Calculated properties

At the DFT-PBE level, the (11-20) surface of γ-molybdenum monocarbide (P-6m2, no. 187) (10.1 Å thin film) (remark: doubtful: it includes the strain energy of another functional's geometry) shows a surface formation energy of 3.36 J/m².

According to MACE-MPA-0 (machine-learned potential), the (010) surface of orthorhombic PtNiGeSi (Pmc2_1, no. 26) (5.9 Å thin film) has a surface formation energy of 1.45 J/m².

According to DFT (LDA), the (0001) surface of hexagonal yttria (P-3m1, no. 164) (5.8 Å thin film) (remark: doubtful: it includes the strain energy of another functional's geometry) has a surface formation energy of 1.12 J/m². Experiment gives Y2O3 (cubic, Ia-3) a mean surface energy of 1.66 J/m² (surface enthalpy).

At the SevenNet-0 (machine-learned potential) level, the (010) surface of orthorhombic Cd2ZnSeTe2 (Imm2, no. 44) (10.9 Å thin film) shows a surface formation energy of 0.20 J/m².

According to PW91, the (100) surface of monoclinic ordered Zr0.8Ti0.2C (C2/m, no. 12) (4.7 Å thin film) (remark: doubtful: it includes the strain energy of another functional's geometry) has a surface formation energy of 3.89 J/m².

According to MACE-MPA-0 (machine-learned potential), the (110) surface of tetragonal CoNi4Al5 (P4/m, no. 83) (4.6 Å thin film) has a surface formation energy of 2.22 J/m².

At the DFT-PBEsol level, the (10-10) surface of trigonal CrPtTe4 (P-3m1, no. 164) (13.7 Å thin film) shows a surface formation energy of 0.79 J/m².

According to DFT-PBEsol, the (100) surface of tetragonal BaSrRuO4 (I4mm, no. 107) (9.7 Å thin film) has a surface formation energy of 1.10 J/m².

According to DFT-PBE, the (111) surface of L12 FePd3 (9.0 Å thin film) has a surface formation energy of 1.40 J/m².

At the CHGNet 0.3.0 (machine-learned potential) level, the (110) surface of tetragonal CrAu4 (I4/m, no. 87) (13.8 Å thin film) shows a surface formation energy of 0.39 J/m².

According to DFT-PBE, the (001) surface of rutile-type silica (4.0 Å thin film) has a surface formation energy of 2.87 J/m². When SiO2 (amorphous) is measured, the mean surface energy is 0.259 J/m² (296 K, surface enthalpy, dried precipitated silica gel, heat of solution calorimetry).

According to PET-OMat-S (machine-learned potential), the (001) surface of B20-type rhodium germanide (4.8 Å thin film) has a surface formation energy of 1.07 J/m².

According to DFT-PBEsol, the (110) surface of tetragonal tungsten disilicide (9.1 Å thin film) has a surface formation energy of 2.53 J/m².

At the SevenNet-0 (machine-learned potential) level, the (11-20) surface of rhombohedral ordered Mg0.2Zn0.8S (R3m, no. 160) (3.9 Å thin film) shows a surface formation energy of 0.37 J/m².

At the AM05 level, the (110) surface of V5S4 (I4/m) (6.3 Å film) (remark: doubtful: it includes the strain energy of another functional's geometry) shows a surface formation energy of 1.10 J/m².

At the DFT-PBEsol level, the (100) surface of NaMgF3 (Pnma) (5.5 Å film) shows a surface formation energy of 0.63 J/m².

At the PBE+D3(BJ) level, the (11-20) surface of HgMgSeTe (R3m) (13.5 Å film) (remark: doubtful: it includes the strain energy of another functional's geometry) shows a surface formation energy of 0.43 J/m².

At the MACE-MPA-0+D3(BJ) (machine-learned potential) level, the (100) surface of orthorhombic hafnium germanate (HfGeO4) (Cmmm, no. 65) (16.5 Å thin film) shows a surface formation energy of 1.06 J/m².

At the WC level, the (010) surface of Bi4PO4Cl (C2/m) (7.8 Å film) (remark: doubtful: it includes the strain energy of another functional's geometry) shows a surface formation energy of 0.72 J/m².

At the DFT (LDA) level, the (100) surface of Si3CGe2 (Imm2) (5.5 Å film) (remark: doubtful: it includes the strain energy of another functional's geometry) shows a surface formation energy of 1.39 J/m².

According to DFT-PBE, the (110) surface of half-Heusler HfNiSi (6.1 Å thin film) (remark: doubtful: it includes the strain energy of another functional's geometry) has a surface formation energy of 2.35 J/m².

According to DFT-r2SCAN, the (001) surface of Pt3Pd2 (C2/m) (13.1 Å film) (remark: doubtful: it includes the strain energy of another functional's geometry) has a surface formation energy of 1.81 J/m².

At the DFT-PBE level, the (100) surface of tetragonal AgCuAl (I4mm, no. 107) (11.0 Å thin film) shows a surface formation energy of 1.25 J/m².

At the DFT-r2SCAN level, the (100) surface of tetragonal ThBiSe (P4/nmm, no. 129) (10.8 Å thin film) shows a surface formation energy of 0.52 J/m².

At the SevenNet-0 (machine-learned potential) level, the (110) surface of HfZrO4 (I41/a) (5.4 Å film) shows a surface formation energy of 1.46 J/m².

According to DFT-PBE, the (110) surface of tetragonal NbRu2Al (P4/mmm, no. 123) (4.4 Å thin film) has a surface formation energy of 2.20 J/m².

At the EAM (force field) level, the (001) surface of orthorhombic Ni2Cu3 (Immm, no. 71) (12.4 Å thin film) shows a surface formation energy of 2.49 J/m².

According to SCAN, the (110) surface of chalcopyrite zinc tin arsenide (10.3 Å thin film) (remark: doubtful: it includes the strain energy of another functional's geometry) has a surface formation energy of 0.68 J/m².

At the SevenNet-l3i5 (machine-learned potential) level, the (001) surface of monoclinic Co3Cu2 (C2/m, no. 12) (11.8 Å thin film) shows a surface formation energy of 1.94 J/m².

At the DFT (LDA) level, the (110) surface of NaCl-type yttrium bismuthide (8.8 Å thin film) (remark: doubtful: it includes the strain energy of another functional's geometry) shows a surface formation energy of 1.12 J/m².

At the r²SCAN+D3(BJ) level, the (11-20) surface of SrSi2 (R-3m) (3.9 Å film) (remark: doubtful: it includes the strain energy of another functional's geometry) shows a surface formation energy of 0.91 J/m².

At the DFT (LDA) level, the (11-20) surface of rhombohedral GaVC2 (R3m, no. 160) (6.6 Å thin film) (remark: doubtful: it includes the strain energy of another functional's geometry) shows a surface formation energy of 2.17 J/m².